optPBE-vdW run on Ag3Cu in #129, substitutional cadmium on the silver site (site 3 of 3), sublattice concentration 1/24 finished: DOS near EF (about ±0.4 eV) = 0.292 states/eV per atom
r2SCAN meta-GGA run on CaPtAs in Pmc21, (110) surface, 3.9 Å film finished: E_surf = 0.84 J/m^2
r2SCAN meta-GGA run on La2InGa in #123, substitutional zinc on the gallium site, sublattice concentration 1/8 finished: substitutional energy = 0.47 eV
PET-OMat-S (machine-learned potential) run on CeY3Rh4P4 in #5 finished: isotropic aggregate VS = 2.264 km s⁻¹, Debye temperature ΘD from the average sound velocity = 286.0 K